{"formula": "Te2O3F2", "sg": "P-1", "xc": "r²SCAN+rVV10", "density [g/cm³]": 5.71, "energy above competing phases [meV/atom]": -20, "cohesive energy [eV/atom]": 3.76}
{"formula": "LaTaO4", "sg": "Cmc2_1", "xc": "r2SCAN", "density [g/cm³]": 7.76, "energy above competing phases [meV/atom]": -49, "cohesive energy [eV/atom]": 7.39}
{"formula": "Sr16Sc15InO40", "sg": "Cm", "xc": "r2SCAN", "density [g/cm³]": 4.50, "energy above competing phases [meV/atom]": 76, "cohesive energy [eV/atom]": 6.19}
{"formula": "La31Cr", "sg": "Pm-3m", "xc": "PBEsol", "density [g/cm³]": 6.89, "energy above competing phases [meV/atom]": 53, "states at Fermi level [per eV per atom]": 1.67}
{"formula": "pyrite-type MgTe2", "xc": "r²SCAN+rVV10", "density [g/cm³]": 5.31, "energy above competing phases [meV/atom]": -30, "cohesive energy [eV/atom]": 2.99}
{"formula": "SiSe", "sg": "Cmc2_1", "xc": "r²SCAN+rVV10", "density [g/cm³]": 3.64, "energy above competing phases [meV/atom]": 47, "cohesive energy [eV/atom]": 4.09}
{"formula": "Mn3O4", "sg": "I4_1/amd", "xc": "r2SCAN", "density [g/cm³]": 4.88, "energy above competing phases [meV/atom]": -55, "cohesive energy [eV/atom]": 5.09, "measured": "density 4.86 g/cm³ (298 K), cohesive energy 3226.6 kJ/mol (298 K)"}
{"formula": "WCd7Zn8Sn16Sb32", "sg": "P-4", "xc": "r²SCAN+rVV10", "density [g/cm³]": 5.81, "energy above competing phases [meV/atom]": 57, "cohesive energy [eV/atom]": 2.76}